According to r2SCAN+rVV10, SrAuScTe3 (Cmcm) has a 5d orbital population per Au atom (occupied states) of 9.8, a barycentre of the filled part of the Au 5d band referenced to the valence band edge E_v of -4.71 eV, a 3d orbital population per Sc atom (occupied states) of 1.7, a barycentre of the filled part of the Sc 3d band referenced to the valence band edge E_v of -2.74 eV, a 5s orbital population per Te atom (occupied states) of 1.8 and a barycentre of the filled part of the Te 5s band referenced to the valence band edge E_v of -11.60 eV.
According to DFT-r2SCAN, potassium silver carbonate (Pcca) has a 2p orbital population per O atom (occupied states) of 4.8 and a barycentre of the filled part of the O 2p band referenced to the valence band edge E_v of -3.76 eV.
According to DFT-r2SCAN, AlN (Fm-3m) has a 3p orbital population per Al atom (occupied states) of 0.8, a barycentre of the filled part of the Al 3p band referenced to the valence band edge E_v of -4.49 eV, a 2p orbital population per N atom (occupied states) of 4.6 and a barycentre of the filled part of the N 2p band referenced to the valence band edge E_v of -3.32 eV.
At the r2SCAN+rVV10 level, Tl2HgSiSe4 (I-42m) shows a 4p orbital population per Se atom (occupied states) of 4.6 and a barycentre of the filled part of the Se 4p band referenced to the valence band edge E_v of -2.40 eV.